Calculated properties

[r2SCAN] Cd5Hg7S10Se2 [Pm]: density = 6.398 g/cc, mean NN distance = 2.565 Å, lattice constant a = 7.286 Å, lattice constant b = 4.219 Å, unit-cell edge length c = 20.78 Å, cell angle beta (conventional cell) = 96.67 degrees
[r2SCAN] FeCoAu4 [Pm]: electronic density of states near the Fermi level (within about 0.4 eV) = 0.562 states/eV per atom, spin polarization near the Fermi level = -51.75 %, highest spin magnetic moment among all atomic sites = 3.280 Bohr magnetons
[HSE06] CsAgTeS3 [P21/c]: calculated largest eigenvalue gap in the neighborhood of the Fermi level = 2.863 eV, calculated HOMO-LUMO energy gap ΔEHL = 2.863 eV [lab value: CsAgTeS3 (β-KAgTeS3 type): band gap = 2.4 eV]
[r2SCAN] ScHfZr2N [P2/m], tin substituting for zirconium, 1 in 12: lattice constant a = 4.397 Å, lattice constant b = 4.598 Å, unit-cell edge length c = 4.683 Å, average distance from the dopant site to its 2 nearest neighbors = 2.553 Å, volumetric strain based on volume per atom = 0.569 %
[BLYP+D3(BJ)] SrGa2O4 [Ama2], fluorine substituting for oxygen (site 1 of 3), 1 in 24 (remark: doubtful: it includes the strain energy of another functional's geometry): substitution energy = 0.96 eV
[PBEsol] Ta5MoMn2Ga4C4 [Cm], close pair: closest separation of the Mo atom pair = 2.935 Å
[r2SCAN] Fe4NiAl5 [P4/mmm], (110) surface, 6.1 Å film (remark: doubtful): work function φ = 4.61 eV
[N12] La2Zn2In [P4/mbm], (100) facet, 10.8 Å film: electronic density of states near the Fermi level (within about 0.2 eV) = 0.980 states/eV per atom
[LDA] Au7Al5 [C2/m]: electronic density of states near the Fermi level (within about 0.4 eV) = 0.276 states/eV per atom
[MACE-MPA-0 (machine-learned potential)] ordered Cd0.5Hg0.5S0.25Se0.75 [P3m1], (11-20) facet, 10.7 Å film: surface energy = 0.16 J/m²
[MS0] BaSrPBr [R3m], (11-20) facet, 6.8 Å film: valence band maximum below the vacuum level = 3.02 eV
[MACE-MPA-0 (machine-learned potential)] Ca2Pd3Si [R-3m]: C44 = 29.45 GPa, isotropic Poisson ratio (VRH) = 0.310
[r2SCAN] Mn3Pd4Zn [I4/mmm], gallium substituting for zinc, 1 in 4: electronic density of states near the Fermi level (within about 0.4 eV) = 0.306 states/eV per atom, spin polarization near the Fermi level = 2.70 %, net μ_spin per cell = 0.161 Bohr magnetons, highest spin magnetic moment among all atomic sites = 4.239 Bohr magnetons
[r2SCAN] CaMn2NP [Cmcm], (100) facet, 5.3 Å film: net magnetic moment μ = 1.33 μ_B/atom
[r2SCAN] Sc2CoIn [P4/mmm], (110) facet, 8.9 Å film: electronic density of states near the Fermi level (within about 0.2 eV) = 0.481 states/eV per atom, spin polarization near the Fermi level = -7.98 %, highest spin magnetic moment among all atomic sites = 1.602 Bohr magnetons
[LDA] VO2 [I4/m], (100) facet, 5.0 Å film: net magnetic moment μ = 0.33 μ_B/atom
[r2SCAN+rVV10] Ir5Co4 [I4/mmm], (110) surface, 11.0 Å film (remark: not the ground state; doubtful: it includes the strain energy of another functional's geometry): surface energy = 3.13 J/m²
[BEEF-vdW] YbRu2Si2 [I4/mmm], neutral vacant ytterbium site, 25-atom cell, from the pure elements: formation energy = 4.20 eV
[r2SCAN+D3(BJ)] SrMg2Ti2O7 [Imm2], neutral strontium self-interstitial, 24-atom cell (remark: doubtful: the moment doesn't fit the electron count, so bands are partly filled on this k-mesh): net μ_spin per cell = 1.25 Bohr magnetons, highest spin magnetic moment among all atomic sites = 0.344 Bohr magnetons
[PET-OMat-S (machine-learned potential)] Pt3Al [Pm-3m]: K0 = 217 GPa
[LDA] L12 CoPt3, gallium substituting for platinum, 16.7% Ga: electronic density of states near the Fermi level (within about 0.4 eV) = 1.259 states/eV per atom, spin polarization near the Fermi level = -43.46 %, net μ_spin per cell = 4.117 Bohr magnetons, highest spin magnetic moment among all atomic sites = 1.544 Bohr magnetons
[PBEsol] ThPtIn [P-62m]: lowest Γ-point phonon frequency excluding acoustic modes (imaginary reported as negative) = 75.77 cm-1
[r2SCAN] Zr2ZnN [P63/mmc], boron substituting for nitrogen, 25% B: electronic density of states near the Fermi level (within about 0.4 eV) = 0.573 states/eV per atom
[SCAN+rVV10] Ge7Si7C2 [Cm], neutral H interstitial, 32-atom cell (remark: doubtful: the moment doesn't fit the electron count, so bands are partly filled on this k-mesh): net μ_spin per cell = 0.581 Bohr magnetons, highest spin magnetic moment among all atomic sites = 0.169 Bohr magnetons